Calculated properties

| compound | symmetry | method | result |
|---|---|---|---|
| Rb₄Ce₃PuS₈ | R-3m | r²SCAN+rVV10 shifted to the HSE06 gap | refractive index at long wavelengths 2.03; electronic permittivity 4.10; refractive index at 589 nm 2.10; birefringence at long wavelengths 0.124; birefringence at 589 nm 0.162; onset of direct absorption at 1 per μm 2.57 eV |
| LaRhS₃ | Pnma | r²SCAN shifted to the HSE06 gap | refractive index at long wavelengths 3.46; electronic permittivity 12.0; refractive index at 589 nm 4.20; birefringence at long wavelengths 0.483; birefringence at 589 nm 0.779; onset of direct absorption at 1 per μm 1.62 eV |
| C₃₄H₃₀N₄O₂ | P-1 | r²SCAN+rVV10 shifted to the HSE06 gap | refractive index at long wavelengths 1.80; electronic permittivity 3.23; refractive index at 589 nm 1.85; birefringence at long wavelengths 0.145; birefringence at 589 nm 0.162; Abbe number 22 |
| Cs₂ZnGeS₄ | Fddd | r²SCAN+rVV10 shifted to the HSE06 gap | refractive index at long wavelengths 1.99; electronic permittivity 3.95; refractive index at 589 nm 2.04; birefringence at long wavelengths 0.109; birefringence at 589 nm 0.119; Abbe number 24 |
| K2PmInCl6 | R3 | r²SCAN+rVV10 shifted to the HSE06 gap | refractive index at long wavelengths 1.73; electronic permittivity 3.01; refractive index at 589 nm 1.78; birefringence at long wavelengths 0.013; birefringence at 589 nm 0.011; Abbe number 22 |
| KFeF4 | Pnma | r²SCAN+U shifted to the HSE06 gap | refractive index at long wavelengths 1.49; electronic permittivity 2.21; refractive index at 589 nm 1.50; birefringence at long wavelengths 0.029; birefringence at 589 nm 0.031; Abbe number 41 |
| AcCoTcO6 | P312 | r²SCAN+U shifted to the HSE06 gap | refractive index at long wavelengths 2.44; electronic permittivity 5.97; refractive index at 589 nm 2.64; birefringence at long wavelengths 0.161; birefringence at 589 nm 0.275; onset of direct absorption at 1 per μm 1.94 eV |
| C₆H₁₈CaN₂O₇ | C2/c | r²SCAN+rVV10 shifted to the HSE06 gap | refractive index at long wavelengths 1.55; electronic permittivity 2.42; refractive index at 589 nm 1.57; birefringence at long wavelengths 0.111; birefringence at 589 nm 0.117; Abbe number 67 |
| GaCrCl₂F | P4/mmm | r²SCAN+U shifted to the HSE06 gap | refractive index at long wavelengths 2.04; electronic permittivity 4.15; refractive index at 589 nm 2.14; birefringence at long wavelengths 0.179; birefringence at 589 nm 0.283; onset of direct absorption at 1 per μm 2.96 eV |
| MgBr2 | P-3m1 | r²SCAN+rVV10 shifted to the HSE06 gap | refractive index at long wavelengths 1.84; electronic permittivity 3.40; refractive index at 589 nm 1.88; birefringence at long wavelengths 0.025; birefringence at 589 nm 0.028; Abbe number 38 |
| Ba₂SrFe₂O₆ | I4/mmm | r²SCAN+U shifted to the HSE06 gap | refractive index at long wavelengths 2.06; electronic permittivity 4.24; refractive index at 589 nm 2.13; birefringence at long wavelengths 0.071; birefringence at 589 nm 0.094; Abbe number 19 |
| NaBaSbSe₃ | P2₁/c | r²SCAN+rVV10 shifted to the HSE06 gap | refractive index at long wavelengths 2.51; electronic permittivity 6.31; refractive index at 589 nm 2.83; birefringence at long wavelengths 0.227; birefringence at 589 nm 0.400; onset of direct absorption at 1 per μm 2.29 eV |
| Sr₂AcPaO₆ | P2₁/c | r²SCAN shifted to the HSE06 gap+SOC | refractive index at long wavelengths 1.88; electronic permittivity 3.55; refractive index at 589 nm 1.91; birefringence at long wavelengths 0.026; birefringence at 589 nm 0.028; Abbe number 46 |
| Na5SbS4Br2 | Amm2 | r²SCAN+rVV10 shifted to the HSE06 gap | refractive index at long wavelengths 1.88; electronic permittivity 3.53; refractive index at 589 nm 1.94; birefringence at long wavelengths 0.041; birefringence at 589 nm 0.052; Abbe number 18 |
| PbVI₄ | C2/m | r²SCAN+U+rVV10 shifted to the HSE06 gap | refractive index at long wavelengths 2.32; electronic permittivity 5.40; refractive index at 589 nm 2.47; birefringence at long wavelengths 0.150; birefringence at 589 nm 0.188; Abbe number 12 |
| RbTcO₂F₄ | P-42₁m | r²SCAN+rVV10 shifted to the HSE06 gap | refractive index at long wavelengths 1.67; electronic permittivity 2.80; refractive index at 589 nm 1.71; birefringence at long wavelengths 0.019; birefringence at 589 nm 0.023; Abbe number 23 |